DFT results

compound	system	functional	remark	mean bond length of F bound to 1 cation (at the polarization's positive face) [Å]	mean Bader charge of F bound to 1 cation (at the polarization's positive face) [e]	average metal–oxygen bond distance for O bonded to 2 cations at the positively poled surface [Å]	mean net Bader charge of O coordinated to 2 metal atoms at the positive polar face [e]	average metal–oxygen bond distance for O bonded to 3 cations at the positively poled surface [Å]	mean net Bader charge of O coordinated to 3 metal atoms at the positive polar face [e]
freestanding (111)-oriented HfO2 thin film 2 cation layers thick, cut from the ferroelectric orthorhombic Pca2_1 phase	polar axis [001], positive face: F⁻ added, negative face: O → F, 1 each per 45 Å²	r2SCAN+rVV10	not checked against measurements	1.92	-0.71	1.97	-1.24	2.15	-1.32